Simulation summary

We ran DFT (PBEsol) on MnFe5Al6 (space group P4/mmm) and found that its magnetic moment is 0.45 μB per atom.
When Ti4NiAl5 (space group P4/mmm) is calculated with DFT (PBEsol), the B0 is 127 GPa.